At the HSE06+D3(BJ) level, Hf1 Pt2 Se4 Te4 Zr1 (Cm) shows a calculated band gap of 0.00 eV.

According to r2SCAN+D3(BJ)-ATM, Br3 Cs2 F3 K1 Mo1 (Fmm2) has a magnetization M of 0.30 μ_B/atom.

According to r2SCAN+rVV10, Co3 Cu1 Ti4 (Pmmm) (+4.5% shear strain between [100] and [010]) (remark: doubtful) has a mean density of states in a window of roughly ±0.2 eV centred on E_F of 0.617 states/eV per atom, a spin polarization P close to the Fermi level of 43.96 %, a maximum site-projected spin moment of 1.442 μB, a strain energy per atom of 7.829 meV/atom and a shearing stress (τ) of 4.123 GPa.

At the BEEF-vdW level, MgSiPBi (I212121) shows an elastic Debye temperature θ_D of 246.0 K.